* InGaZnO4 (amorphous, quench rate = 270 K/ps), Ga atom (bonded to 4 O and 1 H; to 5 O without the defect; 1.72 Å from the defect) at an O vacancy holding one H (charge -1; as H on metal; the missing O was bonded to 1 In, 1 Ga and 1 Zn; nearest metals Zn at 1.5 Å, Ga at 2.0 Å, In at 2.8 Å, In at 3.2 Å and Ga at 3.3 Å): LAK on r²SCAN geometries (remark: such values missed their lab check; a learned potential made the glass; it may ionize in a larger cell; metals trap two of the electrons, and in HSE06 such forms are almost never as stable as charge +1) ⁷¹Ga quadrupole coupling constant (C_Q) 9.8 MHz
* glassy Ga2O3, Ga atom (bonded to 5 O at 1.92 to 2.06 Å), undefected host, quenched structure no. 2: HSE06 on r²SCAN geometries (remark: such values missed their lab check; a learned potential made the glass; the sign means little, as η is near 1) ⁷¹Ga quadrupole coupling constant (C_Q) 12.1 MHz
* amorphous phase of In-Ga-Zn-O with 1:3:6 cation stoichiometry, Ga atom (with a share of the trapped electrons; neighbours O at 1.84, 1.87 and 1.93 Å; nearest metal Ga at 2.37 Å; 5.21 Å from the defect) at an O vacancy holding one H (charge -1; as H on metal; the missing O was bonded to 1 Ga and 3 Zn; nearest metals Ga at 1.8 Å, Zn at 1.9 Å, Zn at 2.2 Å, Zn at 2.6 Å and Zn at 3.3 Å): r2SCAN (remark: such values missed their lab check; a learned potential made the glass; metals trap two of the electrons, and in HSE06 such forms are almost never as stable as charge +1; the sign means little, as η is near 1) ⁷¹Ga quadrupole coupling constant (C_Q) 17.3 MHz, asymmetry ηQ of the quadrupole coupling tensor 0.92
* amorphous phase of In-Ga-Zn-O with 1:3:2 cation stoichiometry, Ga atom (bonded to 4 O; 3.67 Å from the defect) at an O vacancy (charge 0; the missing O was bonded to 3 Ga; nearest metals Ga at 1.4 Å, Ga at 1.6 Å, Ga at 3.3 Å, Zn at 3.3 Å and Zn at 3.3 Å): LAK on r²SCAN geometries (remark: such values missed their lab check; a learned potential made the glass; the sign means little, as η is near 1) ⁷¹Ga quadrupole coupling constant (C_Q) 7.6 MHz
* amorphous phase of In-Ga-Zn-O with 1:2:1 cation stoichiometry, Ga atom (bonded to 5 O at 1.87 to 2.03 Å), undefected host, quenched structure no. 1: r2SCAN (remark: such values missed their lab check; a learned potential made the glass) ⁷¹Ga quadrupole coupling constant (C_Q) 8.8 MHz, asymmetry ηQ of the quadrupole coupling tensor 0.56
* amorphous In-Ga oxide (In:Ga = 1:5), Ga atom (bonded to 4 O; 3.95 Å from the defect) at interstitial H (charge +1; as a hydroxyl; nearest metals In at 2.4 Å, Ga at 2.5 Å, In at 2.6 Å, Ga at 3.0 Å and Ga at 3.4 Å): r2SCAN (remark: such values missed their lab check; a learned potential made the glass; the sign means little, as η is near 1) ⁷¹Ga quadrupole coupling constant (C_Q) -3.1 MHz, asymmetry ηQ of the quadrupole coupling tensor 0.94
* amorphous indium gallium oxide with an atomic In:Ga ratio of 1:1, Ga atom (bonded to 4 O at 1.86 to 1.90 Å), undefected host, quenched structure no. 2: r2SCAN (remark: such values missed their lab check; a learned potential made the glass) ⁷¹Ga quadrupole coupling constant (C_Q) -10.1 MHz, asymmetry ηQ of the quadrupole coupling tensor 0.66
* amorphous In-Ga-Zn oxide (In:Ga:Zn = 1:4:1), Ga atom (bonded to 4 O; 2.27 Å from the defect) at interstitial H (charge +1; as a hydroxyl; nearest metals Ga at 2.3 Å, Zn at 2.5 Å, Ga at 2.5 Å, Ga at 2.5 Å and Zn at 2.8 Å): r2SCAN (remark: such values missed their lab check; a learned potential made the glass) ⁷¹Ga quadrupole coupling constant (C_Q) 24.6 MHz, asymmetry ηQ of the quadrupole coupling tensor 0.42
* amorphous gallium zinc oxide with an atomic Ga:Zn ratio of 5:1, Ga atom (bonded to 4 O; 3.87 Å from the defect) (the higher in coupling of 2 such) at an O vacancy holding one H (charge -1; as H on metal; the missing O was bonded to 3 Ga; nearest metals Ga at 1.6 Å, Ga at 1.8 Å, Ga at 2.1 Å, Ga at 3.4 Å and Ga at 3.4 Å): r2SCAN (remark: such values missed their lab check; a learned potential made the glass; metals trap two of the electrons, and in HSE06 such forms are almost never as stable as charge +1) ⁷¹Ga quadrupole coupling constant (C_Q) 13.3 MHz, asymmetry ηQ of the quadrupole coupling tensor 0.38